{"formula": "CrMo4", "sg": "I4/m, tetragonal", "xc": "r2SCAN", "computed band gap [eV]": 0.00}
{"formula": "AlAgZr", "sg": "Cmcm, orthorhombic", "case": "(010)-oriented surface, 8.0 Å thick film", "xc": "HSE06", "near-Fermi-level density of states (DOS, window half-width ≈ 0.2 eV) [states/eV per atom]": 0.389}